Simulation summary

| crystal | theory | remark | result |
|---|---|---|---|
| one Ti atom on substrate-free monolayer 1H-WS<sub>2</sub> with an isolated O_S point defect in the top S sublayer | r2SCAN+rVV10 | not checked against measurements; assumes that the spin changes freely | penetration barrier from above, relative to the landing site 3.32 eV; energy barrier for penetration through the sheet from below, measured from the landing site 2.46 eV |
| one Al atom on free-standing pristine monolayer h-BN, at 4% biaxial tension | RPBE on r2SCAN+rVV10 geometries | not checked against measurements | barrier to cross the sheet from its landing position 5.01 eV |
| Nb adatom on a free-standing GaS monolayer containing a single top-layer S vacancy | RPBE on r2SCAN+rVV10 geometries | not checked against measurements; the atom pulls one of the sheet's from its place; a trap on the path costs more to leave; from below, a trap on the path costs more to leave; leaving the opening costs more | penetration barrier from above, relative to the landing site 1.67 eV; energy barrier for penetration through the sheet from below, measured from the landing site 1.27 eV |
| one In atom on free-standing pristine monolayer 1H-MoSe2 | HSE06+rVV10 on r2SCAN+rVV10 geometries | not checked against measurements | barrier to cross the sheet from its landing position 4.47 eV |
| single Al adatom on freestanding graphene with a four-atom hole (one C and its three neighbours) passivated by one H per rim atom (6 rim atoms) | HSE06+rVV10 on r2SCAN+rVV10 geometries | not checked against measurements | barrier to cross the sheet from its landing position 1.30 eV |
| one Cu atom on free-standing monolayer 1H-MoS2 with a vacancy of one Mo and three of its S neighbours (cut from the upper face) | r2SCAN+rVV10 | not checked against measurements; the atom falls into the opening, which then holds it; a hop in from further out wasn't calculated; leaving the opening costs more | penetration barrier from above, relative to the landing site 0.00 eV; energy barrier for penetration through the sheet from below, measured from the landing site 0.00 eV |
| single Sb atom on freestanding 1H-WSe<sub>2</sub> monolayer with one Se vacancy in the top Se layer | HSE06+rVV10 on r2SCAN+rVV10 geometries | not checked against measurements | penetration barrier from above, relative to the landing site 6.46 eV; energy barrier for penetration through the sheet from below, measured from the landing site 3.01 eV |
| K (single atom) / free-standing pristine 1L 1H-WS<sub>2</sub> | RPBE on r2SCAN+rVV10 geometries | not checked against measurements | barrier to cross the sheet from its landing position 11.95 eV |